Calculated properties

- a Ge dangling bond (backed by two Ge and one O) with added NH2 near the interface of Al2O3 on Ge(001), 0.8 Å into the Ge from interface 1, the upper (001) face of Ge against Al2O3: r2SCAN meta-GGA (remark: one site in one model; the passivant also bonds to other atoms; this method missed its lab check) N-H bond length (charge state 0) 1.016 Å, harmonic N-H stretch wavenumber (charge state 0) 3492 cm-1, anharmonic N-H stretch wavenumber (charge state 0) 3342 cm-1, harmonic N-D stretch wavenumber (charge state 0) 2552 cm-1, anharmonic N-D stretch wavenumber (charge state 0) 2471 cm-1
- Ru2Al3 (space group I4/mmm), molybdenum diffusing by the vacancy mechanism, on Al's site, paired with a vacancy of Al: r2SCAN meta-GGA Bader charge of Mo (in the lowest state) 0.81 e, magnetic moment of Mo (in the lowest state) 0 μB, relaxation volume (in the lowest state) -3.7 Å³, shortest Mo-Ru distance (in the lowest state) 2.56 Å, shortest Mo-Al distance (in the lowest state) 2.91 Å
- amorphous In-Ga-Zn-O (In:Ga:Zn = 2:1:2), Ga atom (bonded to 4 O at 1.81 to 1.88 Å), defect-free, quenched sample 5: r²SCAN with semicore states (remark: such values missed their lab check; a learned potential made the glass) quadrupole coupling C_Q of ⁷¹Ga -16.1 MHz
- amorphous In-Ga-O with In:Ga = 1:1, O atom (bonded to 3 In and 1 Ga; 3.54 Å from the defect) at an O vacancy holding one H (charge -1; as H on metal; the missing O was bonded to 3 In and 1 Ga; nearest metals Ga at 1.5 Å, In at 2.4 Å, In at 2.4 Å, In at 2.5 Å and Ga at 3.6 Å): r2SCAN meta-GGA (remark: such values missed their lab check; a learned potential made the glass; it may ionize in a larger cell; metals trap two of the electrons, and in HSE06 such forms are almost never as stable as charge +1) quadrupole coupling C_Q of ¹⁷O -1.84 MHz, field-gradient asymmetry η 0.67
- hexagonal La2O3, manganese replacing lanthanum (Mn(La)), charge 0, spin 2, about C1 symmetry, nucleus: Mn with 4 O at 1.89 to 1.93 Å, part of the defect and with the most spin: PBEsol on HSE06 geometries (remark: not checked against measurements) quadrupole coupling eQVzz/h of ⁵⁵Mn 72.7 MHz
- a-Al2O3-coated a-In3GaZn2O8, O atom (bonded to 1 H at 1.00 Å, 1 Zn at 1.97 Å, 1 Ga at 2.02 Å and 1 In at 2.35 Å; bonded to the added H; 1.6 Å into the amorphous In3GaZn2O8 from the interface) at an O vacancy with added H (charge +3; 0.9 Å into the amorphous In3GaZn2O8 from the interface) in a stack: PBEsol ΔSCF on HSE06 geometries (remark: atoms' shifts narrowly missed their lab check; one small model of the interface; includes a wider rearrangement of the stack; atoms move off their sites; the passivant doesn't stay bonded at the defect) core-level O 1s binding-energy shift (relative to the same atom without the defect) 2.33 eV, initial-state part of the O 1s shift (relative to the same atom without the defect) 1.97 eV, final-state (screening) part of the O 1s shift (relative to the same atom without the defect) 0.36 eV
- amorphous Ga-Zn oxide (Ga:Zn = 2:1), Zn atom (bonded to 4 O; 2.47 Å from the defect) at interstitial H (charge +1; as a hydroxyl; nearest metals Ga at 2.4 Å, Ga at 2.5 Å, Zn at 2.5 Å, Ga at 2.6 Å and Ga at 3.4 Å): HSE06 on r²SCAN geometries (remark: such values missed their lab check; a learned potential made the glass; includes a lasting rearrangement of the glass) quadrupole coupling C_Q of ⁶⁷Zn -17.5 MHz
- complex of one oxygen vacancy and 2 hydrogen atoms near the interface of orthorhombic-phase Hf0.5Zr0.5O2(100) on amorphous SiO2, 5.7 Å into the amorphous SiO2 from interface 1: HSE06 hybrid DFT (remark: one site in one model; the passivant doesn't stay bonded at the defect; includes a wider rearrangement of the stack; this method missed its lab check) transition level above valence band of orthorhombic Hf0.5Zr0.5O2 (+4/+2) 0.61 eV
- isolated W atom adsorbed on Cu(111) covered by two pseudomorphic Ru overlayers: transition-state theory on r²SCAN+rVV10 (remark: not checked against measurements; the adatom is partly embedded, or the surface buckles under it; probably depends on the cell's size; the slab's magnetism may be an artefact; the added element's arrangement is assumed; the prefactor is assumed, and may be tenfold off) rate per path of hopping in the easiest direction (25 °C) 8600 s⁻¹, rate per path of hopping in the easiest direction (100 °C) 650000 s⁻¹, rate per path of hopping in the easiest direction (250 °C) 9.8e+07 s⁻¹, rate per path of hopping in the easiest direction (400 °C) 1.7e+09 s⁻¹
- Cl-doped amorphous Ga-Zn-O (one Cl_O, Ga:Zn = 1:2), charge -1, as a chloride ion, with two electrons trapped near it, with Cl bonded to Zn at 2.24 Å, Zn at 2.73 Å, Zn at 2.83 Å: r2SCAN meta-GGA (remark: a learned potential made the glass; the ion has left its site, so it's more like an interstitial near a neutral vacancy) highest harmonic wavenumber of the defect's atoms, with the host held 274 cm-1, Bader charge of that Cl -0.64 e
- β-Si3N4(0001) terminated with 6.0 NH2 and 6.0 NH groups per nm², reaction N-SiHCl2* + N → N-SiCl2* + NH (hydrogen abstraction by a radical; following N-H* + SiHCl3 → N-SiHCl2* + HCl; the grafted Si is bonded to one NH of the surface), 1.50 nm² cell: RPBE//r²SCAN+rVV10 (remark: not checked against measurements; no other adsorption site was searched) adsorption energy before reaction (negative if bound) 0.03 eV
- diamond-cubic Ge (space group Fd-3m), substitutional iron impurity (Fe(Ge)), in its lowest form at each charge: HSE06 hybrid DFT change in formation energy at a hydrostatic volume change of -1.5% (charge -2, Fermi level at the valence band top) 31 meV, change in formation energy at a hydrostatic volume change of +1.5% (charge -2, Fermi level at the valence band top) -34 meV, change in formation energy at -2% biaxial strain in the (001) plane in the most favourable orientation (charge -2, Fermi level at the valence band top) -195 meV, change in formation energy at +2% biaxial strain in the (001) plane in the most favourable orientation (charge -2, Fermi level at the valence band top) -449 meV, change in formation energy at -1% strain under uniaxial stress along [110] in the most favourable orientation (charge -2, Fermi level at the valence band top) -132 meV, change in formation energy at +1% strain under uniaxial stress along [110] in the most favourable orientation (charge -2, Fermi level at the valence band top) -107 meV
- bixbyite In2O3 (space group Ia-3), Mg on In's site next to a vacancy of In, on the In site with 6 O neighbours at a mean 2.18 Å and the In site with 6 O neighbours at a mean 2.19 Å, net spin 4 μB at charge +2 and 3 μB at charge +1: DD-r²SCAN (remark: the same atoms are lower as another defect; the host also self-traps holes; such values missed their lab check) vertical photoionization energy (hole release from charge +2) 2.16 eV
- silicon-doped AlAs (F-43m) with a dopant concentration of 6.8×10²⁰ atoms/cm³ (3.12% of the arsenic replaced), periodic array of neutral dopants, at the undoped r2SCAN lattice, no spin-orbit coupling: r2SCAN meta-GGA (remark: not checked against measurements) dopant scattering potential for holes (rms matrix element times cell volume, between states 0.55 Å⁻¹ apart and 0.17 eV from the band edge) 98 eV Å³
- O_i near the SiO2/4H-SiC(1-100) interface, 1.8 Å into the 4H-SiC from interface 2, bonded to 1 C + 1 Si at charge +2, bonded to 3 Si at charge -2: TASK (remark: one site in one model; shallow levels aren't counted; includes a wider rearrangement of the stack; the defect moves or rebonds away from this site) stable charge across the gap of 4H-SiC 0.00 e
- Zr(NEtMe)4 adsorbed on hydroxylated rutile SnO2(110), with 4.7 terminal OH and 4.7 bridging OH per nm², coverage 0.58 per nm², intact: r²SCAN+rVV10 (remark: the gap nearly closes, so it's sensitive to the cell and method; at best metastable, as a reacted form is lower in r2SCAN+rVV10) shortest bond from adsorbate Zr to surface O 2.36 Å, shortest hydrogen bond (O-H···N, from the surface's H to the acceptor) 1.95 Å, largest change in Zr-N bond length on adsorption 0.138 Å, largest change in C-N bond length on adsorption 0.011 Å, largest change in C-H bond length on adsorption -0.011 Å
- amorphous In-Ga-Zn-O (In:Ga:Zn = 2:1:1), Ga atom (neighbours O at 1.80, 1.85, 1.89 and 1.93 Å; nearest metal In at 2.92 Å; 1.67 Å from the defect) at an O vacancy (charge +2; the missing O was bonded to 1 In and 2 Ga; nearest metals Ga at 1.7 Å, Ga at 2.2 Å, In at 2.3 Å, Zn at 3.1 Å and In at 3.3 Å): HSE06 on r²SCAN geometries (remark: such values missed their lab check; a learned potential made the glass; includes a lasting rearrangement of the glass; the sign means little, as η is near 1) quadrupole coupling C_Q of ⁷¹Ga -21.4 MHz, field-gradient asymmetry η 0.95
- protolysis reaction MoI4(g) + (CH3)3CNH2(g) → Mo((CH3)3CNH)I3(g) + HI(g): transition-state theory with Eckart tunneling on r²SCAN-D4//ωB97X-D3(BJ) (remark: the same calculation in ωB97M-V missed its lab check on rates) log10 of the rate constant in cm³ molecule⁻¹ s⁻¹ (100 °C, high-pressure limit) -19.8, log10 of the rate constant in cm³ molecule⁻¹ s⁻¹ (200 °C, high-pressure limit) -18.8, log10 of the rate constant in cm³ molecule⁻¹ s⁻¹ (300 °C, high-pressure limit) -18.1, log10 of the rate constant in cm³ molecule⁻¹ s⁻¹ (400 °C, high-pressure limit) -17.6
- BN (space group F-43m), C on B's site next to O on N's site, charge +1, spin 1/2, about C3v symmetry, nucleus: N with 1 C at 1.44 Å and 3 B at 1.58 to 1.60 Å, 1.44 Å from the atom with the most spin, mean of 3 alike: DD-PBE0 on HSE06 geometries isotropic ¹⁴N hyperfine coupling a -5.23 MHz, axial ¹⁴N hyperfine coupling b (A∥ = a + 2b) 1.98 MHz, quadrupole coupling eQVzz/h of ¹⁴N 2.46 MHz, net spin on the atom (in its Voronoi cell) 0.018 electrons
- F-covered monoclinic HfO2(-111), 18.3 F atoms/nm², ligand transfer F* + SiFCl3 → Cl* + SiF2Cl2, which hands Cl to a top Hf atom (originally bonded to 5 F and 3 O), 1.31 nm² cell: HSE06-D3(BJ)//r²SCAN+rVV10 (remark: r2SCAN+rVV10 missed its lab check on barriers; the barrier may be largely the molecule's release from another site; the starting site has a lower form; the surface is metastable, as it has a lower form) activation barrier (from the adsorbed state) 1.16 eV, transition-state energy (relative to the separated reactants) 0.51 eV, reverse barrier (from the adsorbed products) 0.72 eV
- gaseous GaF2(NH2), name: amidodifluorogallium: G0W0@ωB97X-D3(BJ)//ωB97X-D3(BJ) (remark: not checked against measurements) binding energy of occupied level 8 (counted from the highest, with levels of like energy grouped) 17.6 eV, binding energy of occupied level 9 (counted from the highest, with levels of like energy grouped) 26.8 eV, binding energy of occupied level 10 (counted from the highest, with levels of like energy grouped) 27.9 eV, binding energy of occupied level 11 (counted from the highest, with levels of like energy grouped) 28.4 eV, binding energy of occupied level 12 (counted from the highest, with levels of like energy grouped) 36.0 eV
- RuSi (space group Pm-3m), indium diffusing by the vacancy mechanism, on Ru's site, paired with a vacancy of Ru: r2SCAN meta-GGA Bader charge of In (at the transition state) 0.62 e, magnetic moment of In (at the transition state) 0 μB, relaxation volume (at the transition state) 14.9 Å³, shortest In-Si distance (at the transition state) 2.63 Å, shortest In-Ru distance (at the transition state) 2.69 Å
- surface reaction CH3CH(CH2)CH3* → CH3C(CH2)CH3* + H* over η2-CuAl(001) (Al/Cu termination, b < c < a setting): rev-vdW-DF2 (remark: this method missed its lab check; the barrier may be too low, as DFT didn't follow the whole path) activation barrier from the adsorbed reactant 0.99 eV
- amorphous In-Ga-Zn-O (In:Ga:Zn = 3:2:1), O atom (bonded to 2 In and 2 Ga; to 2 In and 1 Ga without the defect; 3.15 Å from the defect) at an O vacancy holding one H (charge -1; as H on metal; the missing O was bonded to 2 In, 1 Ga and 1 Zn; nearest metals Ga at 2.1 Å, In at 2.1 Å, Zn at 2.5 Å, In at 2.5 Å and In at 3.6 Å): LAK on r²SCAN geometries (remark: such values missed their lab check; a learned potential made the glass; metals trap two of the electrons, and in HSE06 such forms are almost never as stable as charge +1; includes a lasting rearrangement of the glass) quadrupole coupling C_Q of ¹⁷O 2.95 MHz
- ZrSiO4 (space group I41/amd), F on O's site next to interstitial H, charge +1, spin 1/2, about C1 symmetry, nucleus: F with 1 Si at 1.66 Å and 2 Zr at 2.35 to 2.54 Å, part of the defect, 2.35 Å from the atom with the most spin: r²SCAN on HSE06 geometries (remark: this charge is never the stable one; in a test radical the isotropic part was over 25% off the all-electron value) isotropic ¹⁹F hyperfine coupling a 28.9 MHz, axial ¹⁹F hyperfine coupling b (A∥ = a + 2b) 12.7 MHz
- conversion of adsorbed CpRh(cod) plus adsorbed O into adsorbed CpRh(cyclo[CH2CH2CHCHCH2CHCHCH]) plus adsorbed OH on rhodium (100), cod: 1,5-cyclooctadiene: harmonic transition-state theory on r²SCAN+rVV10//rev-vdW-DF2 (remark: the same calculation in rev-vdW-DF2 missed its lab check on barriers; a lower path, on which other bonds change too, may exist) log10 of the forward rate constant in s⁻¹ (200 °C, per site at unit coverages) -3.5, log10 of the forward rate constant in s⁻¹ (300 °C, per site at unit coverages) -0.7, log10 of the forward rate constant in s⁻¹ (400 °C, per site at unit coverages) 1.3
- argutite (GeO2), arsenic-silicon pair (As(Ge)–Si(Ge)), charge 0, spin 1/2, about C2v symmetry, nucleus: O with 2 Ge at 1.86 to 1.88 Å and 1 As at 1.95 Å, 1.95 Å from the atom with the most spin, mean of 2 alike: DD-PBE0 on HSE06 geometries (remark: this charge is never the stable one) isotropic ¹⁷O hyperfine coupling a -116 MHz, axial ¹⁷O hyperfine coupling b (A∥ = a + 2b) -11.4 MHz, quadrupole coupling eQVzz/h of ¹⁷O 8.14 MHz, net spin on the atom (in its Voronoi cell) 0.074 electrons
- beta-Ga2O3 (space group C2/m), Al on Ga's site next to Be on Ga's site, charge -1, on the Ga site with 6 O at 1.94 to 2.07 Å and the Ga site with 4 O at 1.84 to 1.87 Å, atom: Be with 4 O at 1.64 to 1.84 Å, part of the defect: PBEsol ΔSCF on r²SCAN geometries (remark: such values missed their lab check, which had only other elements) core-level Be 1s binding-energy shift (relative to Be on Ga's site at charge -1) 0.03 eV
- hydroxyl-covered MgO(111) bearing 13.1 bridge-bonded OH per nm², C atom (bonded to 2 H, C and Zn; one of 2 alike) of intact adsorbed ZnEt2, coverage 1.09 per nm²: PBEsol ΔSCF on r²SCAN+rVV10 geometries (remark: its lab check passed, but had no case like this) core-level C 1s binding energy (from the vacuum level of the adsorbate-free surface, calibrated to one measured line) 286.91 eV
- wurtzite AlN (space group P63mc), iridium replacing aluminum (Ir(Al)), net spin 1 μB at charge +1 and 2 μB at charge 0: HSE06 hybrid DFT (remark: such barriers missed their lab check, and real ones can be far lower) Marcus capture barrier (electron capture at charge +1) 2.32 eV, Marcus capture barrier (hole capture at charge 0) 0.87 eV
- alpha-Al2O3, hafnium-hafnium pair (Hf(Al)–Hf(Al)), charge 0, spin 1, about Ci symmetry, nucleus: Hf with 6 O at 2.05 to 2.17 Å, part of the defect and with the most spin, mean of 2 alike: HSE06 hybrid DFT (remark: the ground state is unsure) net spin on the atom (in its Voronoi cell) 0.690 electrons, net s spin on the atom (in its PAW sphere) 0.006 electrons, net p spin on the atom (in its PAW sphere) 0.011 electrons, net d spin on the atom (in its PAW sphere) 0.629 electrons
- the aqueous cleavage of the Si-Si bond of SiH2-Si on an edge of a ten-atom cage cut from silicon and capped with H, as on a (100) face (a cluster model of silicon) by water (helped by NH3), 3 further explicit waters, etchant at 1 mol/L, direct path with no adduct: r²SCAN-D4/SMD//B3LYP-D4 (remark: this method missed its lab check) Gibbs energy barrier at 25 °C (largest rise from the reactants or any minimum reached first) 68.1 kJ/mol, log10 of the Eyring rate per bond in s⁻¹ (25 °C, 1 mol/L of etchant) 0.9